## orthorhombic GeClF (space group No. 19)
r2SCAN+rVV10 results
volume: 20.8 Å³ per atom

## tetragonal Mg6SbPN2 (space group No. 123)
HSE06 results
computed band gap: 1.89 eV

## orthorhombic LiPbInSe3 (space group No. 63)
derived from perturbation theory for the dielectric response (r2SCAN) results
largest principal refractive index: 3.39
mean Born charge of In: 4.27 e

## rhombohedral ReSi2N4 (space group No. 160)
r2SCAN results
formation energy: -0.73 eV per atom

## tetragonal SrTa2Cl12 (space group No. 88), spin-paired calculation
r2SCAN+rVV10 results
computed least direct gap: 2.68 eV

## CaNiAl2 (space group Cmcm), wavelength: 633, thickness: 10
PBEsol, from the optical spectrum results
plasma energy of the free electrons: 4.62 eV

## Mg6SbAsN2 (space group P4/mmm)
HSE06 results
computed band gap: 1.75 eV

## tetragonal LaPS4 (space group No. 136)
r2SCAN+rVV10 results
formation energy: -1.28 eV per atom

## rhombohedral YAuO2 (space group No. 166)
HSE06 results
computed least direct gap: 3.61 eV

## tetragonal indium monoselenide (space group No. 140)
r2SCAN results
formation energy: -0.57 eV per atom
experiment: InSe (phase not stated): formation enthalpy -28.2 kcal/mol, or -0.611 eV/atom (298 K, combustion calorimetry)

## orthorhombic CsHgScSe3 (space group No. 63)
r2SCAN+rVV10 results
formation energy: -1.32 eV per atom

## monoclinic CuAuCl4 (space group No. 15)
rev-vdW-DF2 results
density: 4.71 g/cm³

## TaMoSe (space group P4/nmm)
optB86b-vdW results
volume: 18.3 Å³ per atom

## beta-BaCu2S2
r2SCAN+rVV10 results
static dielectric constant: 21.2

## tetragonal LiRh2P2 (space group No. 139)
r2SCAN results
width of the hyperbolic range of photon energy: 0.00 eV
chroma C*: 11
lightness L*: 77
redness a*: -10
yellowness b*: 3
least plasma energy over polarisations: 3.80 eV

## tetragonal LaRhSiH (space group No. 129)
phonons alone in PBEsol, at 300 K results
mean free path of electrons at 300 K: 5.5 nm

## monoclinic H2OF3 (space group No. 5)
BSE on r2SCAN results
linear dichroism of the O K edge: 10.995 Mb
depth of the O K edge's first peak under the conduction band by the Bethe-Salpeter equation: 7.8 eV

## Cs2SrP2O7 (space group C2/c)
r2SCAN results
computed least direct gap: 5.73 eV

## rhombohedral molybdenum trioxide (space group No. 161)
r2SCAN results
electronic permittivity by r2SCAN: 5.45
experiment: MoO3 (Pnma): electronic permittivity 5.31

## YbCu (space group Cmcm)
r2SCAN results
formation energy: -0.22 eV per atom

## hexagonal LaPdSnH2 (space group No. 194)
r2SCAN+rVV10 results
volume: 15.8 Å³ per atom

## tetragonal Mg2HgTe3 (space group No. 119)
r2SCAN+rVV10 results
density: 5.17 g/cm³
cohesive energy: 2.71 eV/atom

## Y3CuO6 (space group Cmmm)
r2SCAN+rVV10 results
computed least direct gap: 1.46 eV

## Rb3GeF7 (space group P4/mbm)
r2SCAN results
computed least direct gap: 5.67 eV